With a collision-limit estimate on PBE0-D3(BJ), we obtain for the gas-phase reaction AlMeCl2(NMe3) → AlMeCl2 + NMe3 (remark: not checked against measurements) an upper bound on log10(k∞/s⁻¹) at 200 °C of 1.9, an upper bound on log10(k∞/s⁻¹) at 300 °C of 4.8 and an upper bound on log10(k∞/s⁻¹) at 400 °C of 6.8. Calculations on gaseous BMeF (name: fluoro(methyl)boron) with binary-encounter-Bethe (BEB) theory on Hartree-Fock orbitals with an ωB97M-V threshold (remark: not checked against measurements) yield a peak value of the total electron ionisation cross-section Q_ion of 5.59 Å² and a peak position of the electron-impact ionization cross section of 83 eV. With r²SCAN, we obtain for an O atom (bonded to 2 Ga and 2 Zn; 3.17 Å from the defect) at an O vacancy holding one H (charge -1; as H on metal; the missing O was bonded to 1 In and 3 Ga; nearest metals Ga at 2.0 Å, Ga at 2.2 Å, Ga at 2.5 Å, In at 2.5 Å and In at 2.9 Å) in amorphous form of InGaZnO4 (remark: not checked against measurements; a learned potential made the glass; metals trap two of the electrons, and in HSE06 such forms are almost never as stable as charge +1; without the cell's charged background, about 0.2 eV higher per unit of positive charge; with the core hole its sign may differ) an O 1s binding energy shift in the initial-state approximation, relative to the O mean in the pristine film of 0.35 eV and an initial-state ΔBE(O 1s) vs. the same atom without the defect of 0.10 eV. With r²SCAN+rVV10, we obtain for one V atom on free-standing pristine monolayer 1H-WS2 (where it lands) (remark: this method missed its lab check) an out-of-plane distance from the center plane of the sheet of 2.87 Å. Calculations on thiophene adsorbed on bare Cu2O(111) (molecular adsorption, coverage 0.81 nm⁻²) with HSE06-D3//r²SCAN+rVV10 (remark: not checked against measurements) yield an E_ads (negative for stable adsorption) of -1.48 eV. With r²SCAN, we obtain for an In atom (bonded to 6 O; 2.35 Å from the defect) at an O vacancy (charge +2; the missing O was bonded to 4 In; nearest metals In at 2.0 Å, In at 2.4 Å, In at 2.5 Å, In at 2.7 Å and In at 3.2 Å) in amorphous form of In2O3 (remark: not checked against measurements; a learned potential made the glass; includes a lasting rearrangement of the glass; without the cell's charged background, about 0.2 eV higher per unit of positive charge; with the core hole its sign may differ) an In 1s binding energy shift in the initial-state approximation, relative to the In mean in the pristine film of 0.17 eV and an initial-state ΔBE(In 1s) vs. the same atom without the defect of -0.06 eV. Calculations on the C self-interstitial complexed with P substituting for Si in 4H-SiC (4H polytype, charge +1, spin 1, on the hexagonal site of Si, about Cs symmetry, nucleus: C with 1 C at 1.36 Å, 1 P at 1.70 Å and 1 Si at 1.82 Å, part of the defect, 1.36 Å from the atom with the most spin) with r²SCAN on HSE06 geometries yield a N↑ − N↓ in the atom's Voronoi cell of 0.606 electrons. Calculations on an O atom (bonded to 3 Zn at 1.87 to 1.96 Å) in amorphous indium gallium zinc oxide with an atomic ratio of In:Ga:Zn = 1:1:4 (sample 2, generated by quenching, no defect introduced) with LAK on r²SCAN geometries (remark: such values missed their lab check; a learned potential made the glass) yield a ¹⁷O quadrupole coupling C_Q (eQV_zz/h) of 3.10 MHz.